First-principles data

## Y2Nb2Ge2C (space group I4/mmm)
DFT-r2SCAN results
Ge 4p PDOS per atom integrated over occupied states: 3.1
barycentre of the filled part of the Ge 4p band referenced to the Fermi energy: -2.73 eV
C 2p PDOS per atom integrated over occupied states: 3.2
barycentre of the filled part of the C 2p band referenced to the Fermi energy: -4.02 eV

## Ir$_2$ZrSi$_2$ (space group P4/nmm)
DFT-r2SCAN results
mean atoms-in-molecules (AIM) basin volume for Zr: 14.1 Å³
mean atoms-in-molecules (AIM) basin volume for Ir: 23.4 Å³
mean atoms-in-molecules (AIM) basin volume for Si: 8.8 Å³

## Rb3Li2MgF9 (space group P-3m1)
DFT-HSE06 results
calculated E$_g$ (one spin channel): 9.96 eV

## NaCmMo$_2$O$_8$ (space group I$\bar{4}$)
DFT-r2SCAN results
occupation number n_6d per Cm atom: 1.1
centre of the filled Cm 6d band with respect to the valence band maximum: -3.44 eV
occupation number n_5f per Cm atom: 7.1
centre of the filled Cm 5f band with respect to the valence band maximum: -0.56 eV
Mo 4d PDOS per atom integrated over occupied states: 3.4
mean energy of the filled molybdenum 4d states measured from the valence band edge: -4.26 eV